Simulation summary

transition-state theory on r²SCAN+rVV10 predicts that the reaction Si-N + HBr → Si-Br + H-N of one molecule with one Si-N bond in hydrogenated amorphous silicon carbon nitride (SiCN:H) with 39 at.% H (model composition Si36N22C28H54) (at one 1.79 Å bond picked for a low product, with the attacked Si bonded to 4 N, and the leaving N to 3 Si at angles of 112° and 127° to the bond) (remark: not checked against measurements; the glass is a bond-switching model; no tunnelling or back reaction) has a log10 prefactor (s⁻¹, incl. ZPE term, 25 °C) of 12.5, a log10 of the rate constant in s⁻¹ from the pre-reaction complex at 400 °C of -17.8, a log₁₀ of the pseudo-first-order rate constant per bond in s⁻¹, in equilibrium with gas at 1 bar and 400 °C of -21.7, a log10 prefactor (s⁻¹, incl. ZPE term, 400 °C) of 11.9, a log10 of the rate constant in s⁻¹ from the pre-reaction complex at 900 °C of -5.3 and a log₁₀ of the pseudo-first-order rate constant per bond in s⁻¹, in equilibrium with gas at 1 bar and 900 °C of -10.1.